Simulation summary

compound; system; method; remark; result
AlH on Al/Cu-terminated θ-CuAl2(101); -; r²SCAN+rVV10//rev-vdW-DF2; the same calculation in rev-vdW-DF2 missed its lab check; formation energy (against Al(s) and H2(g)) -0.01 eV
an O vacancy near the interface of SiO2 on Si(110); 2.4 Å into the amorphous SiO2 from interface 1, at a site bonded to 2 Si, Fermi level at the VBM of Si, against O2 molecules; DFT (r2SCAN); "one site in one model; not checked against measurements"; "formation energy (charge +1) 8.20 eV; formation energy (charge 0) 5.66 eV"